First-principles data

1. KTeF5 (space group Pbcm): r²SCAN D$_{calc}$ 3.58 g/cc, energy above the convex hull of competing phases -42 meV per atom, cohesive energy of the solid 3.65 eV atom⁻¹; vs expt.: density 3.54 g/cm³ (single crystal, X-ray density, single-crystal X-ray diffraction)
2. ScMgGe (space group Pnma, no. 62): PBE D$_{calc}$ 3.97 g/cc, energy above the convex hull of competing phases 34 meV per atom, cohesive energy of the solid 3.67 eV atom⁻¹, density of states at the Fermi energy 0.75 per eV per atom
3. Pb$_{5}$Bi$_{2}$O$_{4}$F$_{8}$ (space group P-1, no. 2): r2SCAN+rVV10 D$_{calc}$ 8.16 g/cc, energy above the convex hull of competing phases 83 meV per atom, cohesive energy of the solid 4.11 eV atom⁻¹
4. RbH$_{2}$Br$_{2}$Cl (space group Imm2, no. 44): r2SCAN+rVV10 D$_{calc}$ 2.96 g/cc, energy above the convex hull of competing phases 18 meV per atom, cohesive energy of the solid 2.60 eV atom⁻¹
5. InSn$_{2}$SbO$_{8}$ (space group C2/m, no. 12): r²SCAN D$_{calc}$ 6.86 g/cc, energy above the convex hull of competing phases 1 meV per atom, cohesive energy of the solid 4.64 eV atom⁻¹
6. Na$_{2}$AuBi (space group Cmcm, no. 63): r²SCAN D$_{calc}$ 7.02 g/cc, energy above the convex hull of competing phases -33 meV per atom
7. ZrRuSn (space group P-62m, no. 189): r²SCAN D$_{calc}$ 9.18 g/cc, energy above the convex hull of competing phases 41 meV per atom, cohesive energy of the solid 5.65 eV atom⁻¹, density of states at the Fermi energy 0.36 per eV per atom
8. Li$_{9}$Nb$_{3}$Cd$_{2}$ (space group P4/mmm, no. 123): PBEsol D$_{calc}$ 3.73 g/cc, density of states at the Fermi energy 0.57 per eV per atom